Crystal & Space group & Case & Method & Remark & Result \\
\hline
CdBiS$_{2}$Cl(010) & No. 12 & 7.9 Å thick film & DFT-HSE06 & - & VBM depth below vacuum 6.75 eV \\
RbCaBrI2 & P21/m & (010) surface, 6.9 Å film & DFT-r2SCAN & - & surface energy γ 0.23 J/m² \\
Sr2CdO3 & Immm & - & MACE-MPA-0 (machine-learned potential) & - & bulk modulus K 79 GPa \\
HfTiS$_{2}$Se$_{2}$ & No. 6 & 2D sheet, 2-layer & rev-vdW-DF2 & - & calculated VBM–CBM gap 0.00 eV \\
Ta$_{2}$TiSiC$_{4}$ & No. 156 & scandium atom occupying a tantalum lattice site (site 1 of 2), 1 out of 8 & DFT-r2SCAN & - & substitution energy E$_{sub}$ -0.97 eV \\
Zr$_{6}$BiSb & No. 200 & tin atom occupying an antimony lattice site, 1 out of 8 & SOGGA & - & density of states within about 0.4 eV of the Fermi energy 1.334 states/eV per atom \\
LuB$_{12}$ (lutetium dodecaboride) & No. 225 & (001) surface plane, 3.7 Å thick film & DFT-HSE06 & doubtful: it includes the strain energy of another functional's geometry & surface energy γ 4.01 J/m² \\
W2MoGe2Si4 & I4mm & (110) surface, 9.1 Å film & rev-vdW-DF2 & - & density of states within about 0.2 eV of the Fermi energy 0.561 states/eV per atom \\
SrMgZnGe2 & I-4m2 & (100) surface, 6.6 Å film & SG4 & doubtful & density of states within about 0.2 eV of the Fermi energy 0.475 states/eV per atom \\
RuNiGaAl & No. 47 & neutral vacant gallium site, 32-atom supercell, elemental reference states & DFT-PBEsol & - & ΔE$_{f}$ 2.31 eV \\
MoPtPdNi & No. 99 & neutral vacant molybdenum site, 32-site supercell & optPBE-vdW & - & density of states within about 0.4 eV of the Fermi energy 0.950 states/eV per atom \\
Ru2GeSn & P4/mmm & neutral Ru-on-Sn antisite, 32-atom cell, from the pure elements & DFT-PBEsol & - & ΔE$_{f}$ 1.47 eV \\
CaAg$_{3}$Ga$_{3}$(010) & No. 11 & 4.4 Å thick film & HSE12s & doubtful: it includes the strain energy of another functional's geometry & surface energy γ 0.74 J/m² \\
RuIr3Si2 & Pmc21 & Ni substituting for Si (10-fold site), 25% Ni & DFT-PBEsol & - & density of states within about 0.4 eV of the Fermi energy 0.802 states/eV per atom \\
VCo$_{2}$ & No. 12 & - & DFT-r2SCAN & doubtful & magnetic moment 0.77 μB per atom \\
B1 scandium monoselenide & - & boron atom occupying a selenium lattice site, 1 out of 16 & SOGGA11 & doubtful & substitution energy E$_{sub}$ 1.82 eV \\